* GeNZr3 in Cmcm, No. 63, C replacing N, substituted fraction x = 1/6: r2SCAN+D3(BJ)-ATM substitution energy E_sub 1.92 eV
* Li2Mg2BiAs in P-4m2, In substituting for Mg, 1 in 8: GGA-PBEsol substitution energy E_sub 1.29 eV
* Hf4NiGe4 in C2/m, V substituting for Hf (14-fold site), 1 in 12: r2SCAN+rVV10+SOC (remark: doubtful: it includes the strain energy of another functional's geometry) substitution energy E_sub 1.57 eV
* CsCaAt3 in P63/mmc, Ba substituting for Cs, 1 in 6: HSE06 (remark: doubtful: a reported test of magnetic order or of stability may not show what is said of it) substitution energy E_sub 1.46 eV